| Compound | Case | Theory | Remark | Result |
|---|---|---|---|---|
| decomposition of adsorbed AlH(CH₃)₂ to adsorbed AlH(CH₃) and adsorbed CH₃ on Al/Rh-terminated RhAl(110) | - | r2SCAN+rVV10//rev-vdW-DF2 | the same calculation in rev-vdW-DF2 missed its lab check; a bond is so stretched that an adsorbate may be little more than its pieces; only an estimate, as no saddle converged | barrier height from the adsorbed reactant to the transition state 0.14 eV |
| reaction AlH2(hfac)* → AlH(hfac)* + H* on Ru(0001) | hfac: hexafluoroacetylacetonate | optB88-vdW//rev-vdW-DF2 | the same calculation in rev-vdW-DF2 missed its lab check | barrier height from the adsorbed reactant to the transition state 0.00 eV; Ea,app (from the gas-phase reactant) -3.70 eV |
| reaction Ir(cyclo[CCH2CH2CHCHCH2CH2CH])(MeCp)* → Ir(MeCp)* + cyclo[CCH2CH2CHCHCH2CH2CH]* on Ir(111) | - | r2SCAN+rVV10//rev-vdW-DF2 | the same calculation in rev-vdW-DF2 missed its lab check; only an estimate, as no saddle converged | barrier height from the adsorbed reactant to the transition state 1.84 eV |
| bond scission of adsorbed CO₂ that gives CO* and O* on molybdenum (321) | - | RPBE//rev-vdW-DF2 | - | barrier height from the adsorbed reactant to the transition state 0.45 eV; Ea,app (from the gas-phase reactant) -0.63 eV |
| F loss from TiF₂* to give TiF* and F* on Si-terminated C49-TiSi₂(021) (a axis shortest, b axis longest) | - | optB88-vdW//rev-vdW-DF2 | the same calculation in rev-vdW-DF2 missed its lab check; the surface itself rearranges | barrier height from the adsorbed reactant to the transition state 0.65 eV |
| CH₃CH₂CH* → CH₃CH₂C* + H* on the Al-terminated Al₃Ta(110) surface | - | RPBE//rev-vdW-DF2 | - | barrier height from the adsorbed reactant to the transition state 1.05 eV |
| bond scission of adsorbed CH₃CHCHCH₂ that gives CH₂CHCHCH₂* and H* on rhodium (211) | - | r2SCAN+rVV10//rev-vdW-DF2 | the same calculation in rev-vdW-DF2 missed its lab check; the slab's lower magnetic state isn't used | barrier height from the adsorbed reactant to the transition state 0.19 eV |
| cyclo[CH₂CH₂CH₂CHCH](ads) → cyclo[CH₂CH₂CHCHCH](ads) + H(ads) over Si-terminated NiSi₂ (111) | - | optB88-vdW//rev-vdW-DF2 | the same calculation in rev-vdW-DF2 missed its lab check | barrier height from the adsorbed reactant to the transition state 1.06 eV; Ea,app (from the gas-phase reactant) -0.22 eV |
| surface reaction CHNH_ads → CH_ads + NH_ads on tetragonal MoSi₂(112), Si termination | - | optB88-vdW//rev-vdW-DF2 | the same calculation in rev-vdW-DF2 missed its lab check | barrier height from the adsorbed reactant to the transition state 0.73 eV |
| surface reaction CH₂CCH₂(a) → CH₂C(a) + CH₂(a) over Si-terminated IrSi(011) (axes b < a < c) | - | r2SCAN+rVV10//rev-vdW-DF2 | the same calculation in rev-vdW-DF2 missed its lab check | barrier height from the adsorbed reactant to the transition state 1.23 eV; Ea,app (from the gas-phase reactant) -1.11 eV |
| surface reaction C₂H₆_ads → C₂H₅_ads + H_ads on Ti₅Si₃(0001), Si/Ti termination | - | RPBE//rev-vdW-DF2 | the program warned about an electronic state; its magnetic state may differ from rev-vdW-DF2's; the reactant is unbound in this method, so this means little | barrier height from the adsorbed reactant to the transition state 0.82 eV |
| CCCCC_ad → CCCC_ad + Cad step on the Al-terminated γ-TiAl(110) slab | - | RPBE//rev-vdW-DF2 | the saddle has no imaginary mode on a rigid slab | barrier height from the adsorbed reactant to the transition state 1.84 eV |
| Co(CH₃N(CH₂)CH₂CH₂N(CH₃)CH₃)Cl₂* → CoCl₂* + CH₃N(CH₂)CH₂CH₂N(CH₃)CH₃* on the Si-terminated CoSi₂(111) surface | - | r2SCAN+rVV10//rev-vdW-DF2 | the same calculation in rev-vdW-DF2 missed its lab check; the saddle has no imaginary mode on a rigid slab; the saddle is mainly another motion than the bond's breaking; the top lies below the separated reactants or products | barrier height from the adsorbed reactant to the transition state -0.01 eV |
| H₂O* -> OH* + H* on PtSi(011) with Si termination, in the b < a < c setting | - | optB88-vdW//rev-vdW-DF2 | the same calculation in rev-vdW-DF2 missed its lab check | barrier height from the adsorbed reactant to the transition state 0.32 eV; Ea,app (from the gas-phase reactant) -0.19 eV |